DFT results

Q: What does DFT-LDA give for a two-dimensional crystal of GeSSe?
A: The calculated band gap is 0.00 eV.

Task: estimate the WC result for substitutional gallium in fcc Pd (1 in every 27 substituted) (remark: doubtful).
Answer: density of states N(E) averaged over approximately E_F ± 0.4 eV 1.429 states/eV per atom